Simulation summary

We ran AM05 on the (001) surface plane of LaFeAl4 (Pmma) (13.8 Å thin film) and found that its near-Fermi-level density of states (DOS, window half-width ≈ 0.2 eV) is 0.668 states/eV per atom.